Within PBEsol, the (010) surface of BaVS3 [Cmc21, No. 36] (5.7-Å-thick slab) is found to have a net magnetic moment μ of 0.10 μB per atom.
Neutral interstitial C in NpNi2Si2 [I4/mmm, No. 139] (calculated in a cell of 40 atoms) was studied in HSE06, where its D(E) averaged from about 0.4 eV below to about 0.4 eV above E_F equals 0.322 states/eV per atom, its spin polarisation of the electronic states near the Fermi level equals -14.97 % and its total spin moment m_s of the cell equals 10.63 μB.
A Te substitutional on Se (site 2 of 7) in ordered Hf0.5Zr0.5S0.25Se1.75 [P3m1, No. 156] (substituted fraction x = 1/28) was studied in rVV10, where its substitution energy E_sub equals 0.75 eV.
Zn substituting for Al (site 3 of 3) in InAl3PAs3 [Pmm2] (1 in 12) was studied in HSE06 (remark: doubtful: it includes the strain energy of another functional's geometry), where its substitution energy E_sub equals 1.63 eV.
Within HSE06, the (11-20) surface of Ag3Cu2Al3 [R3m, No. 160] (5.7-Å-thick slab) is found to have a D(E) averaged from about 0.2 eV below to about 0.2 eV above E_F of 0.270 states/eV per atom.
Within r2SCAN+D3(BJ), H substituting for O in rock-salt BaO [Fm-3m] (1 in 16) is found to have a substitution energy E_sub of 4.87 eV.
P substituting for O (4-fold site) in Ba3MoO6 [C2/m] (1 in 18) was studied in r2SCAN+D3(BJ)-ATM, where its total spin moment m_s of the cell equals 1 μB and its largest local magnetic moment (spin contribution) equals 0.512 μB.
Within PBEsol, the (100) surface of Ba2YO3F [P4/nmm, No. 129] (8.7-Å-thick slab) is found to have an electron affinity (EA) of 1.02 eV.
Within r2SCAN, a (101) thin film of PtIn2 (~11 Å thick, outermost In replaced by Ga) (remark: doubtful) is found to have a D(E) averaged from about 0.2 eV below to about 0.2 eV above E_F of 0.457 states/eV per atom.
Ta5Mo [P-3m1, No. 164] was studied in PBEsol, where its V/N equals 17.2 A^3/atom.
Ca2Pd9Bi [P4/mmm, No. 123] was studied in LDA, where its D(E) averaged from about 0.4 eV below to about 0.4 eV above E_F equals 0.700 states/eV per atom.
Within HSE06, the (110) surface of YScAuAg [P4mm, No. 99] (4.9-Å-thick slab) (remark: doubtful: it includes the strain energy of another functional's geometry) is found to have an E_surf of 1.09 J/m2.
A (10-10) thin film of ordered YPt2In0.5Al0.5 (~8 Å thick, outermost Pt replaced by Co) was studied in r2SCAN, where its D(E) averaged from about 0.2 eV below to about 0.2 eV above E_F equals 0.470 states/eV per atom, its spin polarisation of the electronic states near the Fermi level equals 13.87 % and its largest local magnetic moment (spin contribution) equals 1.673 μB.
Within HSEsol, the (100) surface of Ba2CdBi2 [Cmc21, No. 36] (10.0-Å-thick slab) is found to have an electron affinity (EA) of 3.07 eV.
Within optB88-vdW, a N substitutional on C (6-fold site) in Cr3C2 [Cmcm, No. 63] (substituted fraction x = 1/12) (remark: doubtful: it includes the strain energy of another functional's geometry) is found to have a substitution energy E_sub of -1.19 eV.
Within PBEsol+DMFT, Mo5B2P [I4/mcm, No. 140] is found to have a highest long-lived on-site d-electron moment in the paramagnetic (PM) phase of 0.142 μB, a largest instantaneous d-shell moment m_inst of 1.740 μB and a quasiparticle mass renormalization of 1.109.
A neutral Ti-site vacancy in TiTaNb2C3 [R3m, No. 160] (28-atom supercell, referenced to the pure elements) was studied in PET-OMAD-S (machine-learned potential), where its formation energy equals 7.28 eV.
Within MACE-MPA-0 (machine-learned potential), CaMgCu [Pbcm, No. 57] (remark: without LO-TO splitting) is found to have a maximum zone-center phonon frequency (no LO-TO splitting) of 265 cm⁻¹.
The (001) surface of Rb2Te5 [C2/m, No. 12] (10.2-Å-thick slab) was studied in HSE06, where its electron affinity (EA) equals 2.43 eV.
The (110) surface of TaPtAl [F-43m, No. 216] (19.1-Å-thick slab) was studied in MS2, where its WF equals 4.36 eV.
Within HSE06, a Pt substitutional on Sn (6-fold site) in Sn3O4 [P21/c, No. 14] (substituted fraction x = 1/12) (remark: doubtful: it includes the strain energy of another functional's geometry) is found to have a substitution energy E_sub of 3.69 eV.
Y2Ni4GeSb3 [C222, No. 21] was studied in r2SCAN, where its D(E) averaged from about 0.4 eV below to about 0.4 eV above E_F equals 0.442 states/eV per atom.
Ti3MoNi2 [P4/mmm, No. 123] was studied in PET-OMat-S (machine-learned potential), where its B_0 equals 155 GPa.
A C substitutional on N (site 1 of 2) in ScZr5N6 [C2/m, No. 12] (substituted fraction x = 1/18) was studied in LDA, where its D(E) averaged from about 0.4 eV below to about 0.4 eV above E_F equals 0.291 states/eV per atom.
Within HSE06, SnPb5SeS5 [Pm] is found to have a theoretical energy gap of 0.79 eV.
The (010) surface of Ag5Cu4 [Fmmm, No. 69] (8.1-Å-thick slab) was studied in r2SCAN+D4, where its D(E) averaged from about 0.2 eV below to about 0.2 eV above E_F equals 0.338 states/eV per atom.
Within SevenNet-0 (machine-learned potential), V5CoPt4 [P4/mmm, No. 123] is found to have a V/N of 13.7 A^3/atom.
A neutral Te-site vacancy in a sheet of SnTeS4 (calculated in a cell of 36 atoms) was studied in HLE16, where its E_vac − E_VBM equals 7.77 eV.
The (10-10) surface of ScRh4Ga3 [R-3m] (6.2 Å film) was studied in r2SCAN+SOC (remark: doubtful: it includes the strain energy of another functional's geometry), where its E_surf equals 1.88 J/m2.
Within BEEF-vdW, the (001) surface of Co2Cu2Al [I4/mmm, No. 139] (7.1-Å-thick slab) is found to have a D(E) averaged from about 0.2 eV below to about 0.2 eV above E_F of 1.174 states/eV per atom, a spin polarisation of the electronic states near the Fermi level of -73.15 % and a largest local magnetic moment (spin contribution) of 0.792 μB.
The (101) surface of La3Ta2N6 [I4/mmm, No. 139] (4.0-Å-thick slab) was studied in HSE06, where its D(E) averaged from about 0.2 eV below to about 0.2 eV above E_F equals 0.440 states/eV per atom.
Within optB88-vdW, the (100) surface of BaRhPdSb2 [P4/nmm, No. 129] (9.4-Å-thick slab) is found to have a WF of 3.61 eV.